When AlH(CH3)2_ad on the CoAl(110) facet terminated by both Al and Co and already bearing PF3 at a surface density of 3.3 nm⁻² (supercell area of 0.91 nm²) is calculated with rev-vdW-DF2 (remark: a pose with a barely broken bond is lower; an adsorbed state may be short-lived; only a state on top of the layer, and a chemisorbed one may have been missed; it may split as it lands), the length of the longest Al-C bond within the adsorbed species is 1.97 Å and the internal Al-H bond length of the adsorbate is 1.60 Å.